Computed values

When thermal ALD cycle Ir(CH2CHCH2)3/purge/HI/purge/H2/purge for Ir growth on Ir(111) (doses: 10 Pa for 2 s then 100 Pa for 10 s then 100 Pa for 10 s, with 5 s purges) is calculated with a mean-field microkinetic model on rev-vdW-DF2 (worse than guessing on published processes) (remark: this model missed its lab check; the precursor already loosens a ligand as it lands; the model has no sink for the precursor's carbon, so any that stays limits growth; by-products leave only because the model's crowding weakens their binding; unlimited, CVD-like growth from an endless supply of gas, with solid C favoured), the net number of Ir atoms deposited per unit area per cycle at 400 °C is 1.5 atoms/nm².